Calculated properties

When N on Si's site next to interstitial C in diamond cubic Si (Fd-3m) (net spin 1 μB at charge 0 and 0 μB at charge -1) is calculated with HSE (remark: such values missed their lab check), the full width at half maximum of the emission band at 0 K for hole capture at charge -1 is 0.17 eV.

We ran B3LYP-D4/C-PCM on the fourth transition state in the aqueous cleavage of the Si-O bond of Si(OH)2F-OSi(OH)3 (a cluster model of SiO2) by acid hydrolysis with H3O⁺ (4 further explicit waters, etchant at 1 mol/L, associative path; at this point: Si-O breaks) and found that its internuclear distance of the scissile Si–O bond to the leaving group is 2.234 Å and its imaginary-mode frequency νi (magnitude) is 123 1/cm.

We ran optB88-vdW//rev-vdW-DF2 on SiH2I2 adsorbed on Si-terminated C54-TiSi2(111) precovered with 3.7 N(CH3)2 per nm² (1.36 nm² cell) (remark: the same calculation in rev-vdW-DF2 missed its lab check on clean surfaces; it may split as it lands; a pose with a barely broken bond is lower; an adsorbed state may be short-lived; it binds differently on the clean surface) and found that its coverage-induced change in adsorption energy from the clean surface (positive if weaker) is -0.01 eV.

We ran ωB97X-D3(BJ) on the gas-phase oxidative addition Ir(C2H4)Cp + N2H4 → Ir(C2H4)(NH2)2Cp and found that its interatomic distance across the former N–N bond in the product is 2.61 Å, its product-state N–N bond order from Mayer analysis (bond broken in the reaction) is 0.00, its r(Ir–N) of the shorter newly formed bond in the product is 2.05 Å, its Mayer bond index of the shorter new Ir–N bond in the product is 0.90, its r(Ir–N) of the longer newly formed bond in the product is 2.06 Å and its Mayer BO of the longer new Ir-N bond in the product is 0.87.

When an O atom (in C6H15O6Si; bonded to C and Si; accepting an H bond from O; one of 3 alike) of the adsorbed product of the step O-Si(OEt)3* + O3 → O-Si(OEt)2(OCHMe-OOOH)* (earlier: Si(OEt)4 binds at O-H and loses OEt as EtOH) on SiO2(101) (α-cristobalite, single SiOH: 4.9 nm⁻²) (at a coverage of 0.61/nm²) is calculated with r2SCAN ΔSCF on r2SCAN+rVV10 geometries (remark: its lab check passed, but had no case like this; the product may have lower forms), the binding energy Eb of the oxygen 1s level with respect to the vacuum level of the surface without adsorbates (calibrated to one measured line) is 538.40 eV, the O 1s core-level shift with respect to the substrate line is 0.43 eV, the ΔBE_initial(O 1s) vs. substrate peak is 0.50 eV and the final-state (screening) contribution to the O 1s binding energy shift from the substrate line is -0.07 eV.

We ran HISS on the V_Y defect in bixbyite Y2O3 (Y site type: 6 × O at mean 2.28 Å, spin polarization 0 μB at q = -1 and 1 μB at q = -2, metastable minimum used for q = -1) (remark: one charge is never the lowest (negative U); a lower electronic state was found; one charge would lose its carrier to a band; the host also self-traps holes; such barriers missed their lab check, and real ones can be far lower) and found that its hole capture barrier Eb (classical, CCD, initial charge state q = -2) is 0.64 eV.

When the Mg_i defect in galena (PbS) (Fm-3m, cubic) is calculated with DD-RSH-CAM, the nearest-neighbor Mg-S distance (charge state +2) is 2.45 Å.

We ran HSE on interstitial hydrogen near the interfaces of a ZrO2/SiO2 bilayer dielectric on Si(001) (0.7 Å into the amorphous SiO2 from interface 2, the first interface of SiO2 with ZrO2, bonded to 1 O at charge +1, bonded to 1 Si at charge -1, Fermi level at the VBM of Si, against H2 molecules) (remark: one site in one model; includes a wider rearrangement of the stack; its depth differs with its charge; not checked against measurements) and found that its formation energy (q = -1) is 0.25 eV.

We ran optB86b-vdW on r2SCAN geometries on the Be_i defect in TiAlN2 (I41/amd, tetragonal) (alloy with an ordered atomic arrangement) (remark: not checked against measurements) and found that its E_sol(Be) vs. bulk Be is 4.15 eV.

We ran CCSD(T)//ωB97X-D3(BJ) on the gas-phase dissociative electron attachment e⁻ + GaMe(OSiMe3) → Ga(OSiMe3) + CH3⁻ (remark: not checked against measurements) and found that its reaction threshold energy from thermochemistry at 0 K is 0.70 eV.

We ran PBEsol on r2SCAN geometries on Y migration by the vacancy mechanism in Ni2Al3 (P-3m1) (on Ni's site, paired with a vacancy of Ni) (remark: not checked against measurements; activation energies built on it missed their lab check) and found that its Em in the (001) plane is 3.08 eV, its upper limit on the migration energy for diffusion in all three dimensions is 3.24 eV and its energy of the highest solute–vacancy exchange transition state above the lowest-energy solute–vacancy pair is 3.08 eV.

When the Au_In defect in InP (charge +1, spin 3/2, about Td symmetry, nucleus: Au with 4 P at 2.45 to 2.46 Å, part of the defect and with the most spin) is calculated with DD-PBE0 on HSE06 geometries (remark: transition-metal guests' couplings missed their lab check; the ground state is unsure; the orbital term is left out, and may be large), the isotropic part of the ¹⁹⁷Au hyperfine tensor is -43.5 MHz and the axial hyperfine constant b of the ¹⁹⁷Au nucleus (where A∥ = a + 2b) is 0.00 MHz.

We ran LDA on Pca2₁ HfO2 with Ba on 3.12% and Mo on 3.12% of the cation sites (zero pressure, single Hf30BaMoO64 SQS realization, lowest switching path found with all atoms free to move independently, 32 f.u.) (remark: not checked against measurements) and found that its polarization switching barrier is 37.2 meV per formula unit.

When a shorted capacitor of tetragonal (P4mm) PbZr0.5Ti0.5O3 (001) between O-ended RuO2(101) electrodes (11 cation planes thick, ending in (Zr,Ti)O2, ordered alloy, rutile RuO2 strained to fit the film, abrupt single-domain model) is calculated with LDA on r2SCAN+rVV10 geometries (remark: the same calculation in r2SCAN+rVV10 missed its lab check; the electrode is strained by up to 5.5%; an electrode reconstructed; sensitive to spin; includes any change in the interface's bonding), the n-type Schottky barrier for P away from the electrode relative to P toward it is 1.05 eV.

We ran ωB97M-V/SMD//B3LYP-D4 on the cleavage of the Ge–Si bond by aqueous OH⁻ in the GeH2(SiH3)-SiH3 cluster model of SiGe (adduct-free direct pathway, 1 M etchant, 6 added explicit waters) (remark: this method missed its lab check; the change with temperature is unreliable; ωB97M-V's barriers for Ge and SiGe are far above those from measured etch rates) and found that its Gibbs energy of activation at 80 °C taken as the largest increase from the reactants or any preceding minimum is 130.4 kJ mol⁻¹ and its log₁₀(k_TST/s⁻¹) per bond (80 °C, [etchant] = 1 M) is -6.4.

When the reaction Si-H + NH3 → Si-NH2 + H2 of one molecule with one Si-H bond in Si-rich a-SiN:H with 13 at.% H (Si52N56H16 model) (at one 1.48 Å bond picked as typical, with the attacked Si bonded to H at 1.48, N at 1.75, N at 1.77 and Si at 2.41 Å, and the leaving H to 1 Si) is calculated with PBE0-D3(BJ) on r2SCAN+rVV10 geometries (remark: barely checked against measurements; the glass is a bond-switching model; probably about 0.2 eV too low, to judge by coupled cluster on molecules), the reaction barrier measured from the free molecule and the empty glass is 1.40 eV.